Computed values

Compound, Space group, Theory, Remark, ΔE_mix vs. Pmm2 In₄N₃Sb and Pmm2 In₄P₃Sb [meV atom⁻¹]
In4P2NSb, Pmm2, mBEEF, doubtful: it includes the strain energy of another functional's geometry, 38.89